DFT results

Cl2InP2V (space group P-6m2)
functional: revPBE
remark: doubtful: it includes the strain energy of another functional's geometry
energy of formation: -0.35 eV/atom

CGe4Sn5 (space group R3m)
functional: PBE
energy of formation: 0.34 eV/atom